Computed values

| compound | system | theory | remark | Ga 1s binding energy shift in the initial-state approximation, relative to the Ga mean in the pristine film [eV] | initial-state gallium 1s core-electron binding energy minus that of the same atom without the defect [eV] |
|---|---|---|---|---|---|
| amorphous InGaZnO4 | Ga atom (with a share of the trapped electrons; neighbours O at 1.86, 1.95 and 1.96 Å; nearest metal Zn at 2.80 Å; 3.11 Å from the defect) at an O vacancy holding one H (charge -1; as H on metal; the missing O was bonded to 2 Ga and 1 Zn; nearest metals Ga at 1.9 Å, Zn at 2.5 Å, Ga at 2.9 Å, Ga at 3.1 Å and In at 3.6 Å) | r2SCAN | not checked against measurements; a learned potential made the glass; metals trap two of the electrons, and in HSE06 such forms are almost never as stable as charge +1; includes a lasting rearrangement of the glass; without the cell's charged background, about 0.2 eV higher per unit of positive charge; with the core hole its sign may differ | 0.14 | 0.35 |